r2SCAN predicts that an isolated sheet of GaAlTeSe (remark: doubtful: it includes the strain energy of another functional's geometry) has an energy of mixing from Al2TeSe and Ga2TeSe as such sheets of -15.18 meV/atom.